WO2 in #225 / r2SCAN+U / most intense Raman peak: 625 cm⁻¹
NbAs in #187 / r2SCAN / most intense Raman peak: 265 cm⁻¹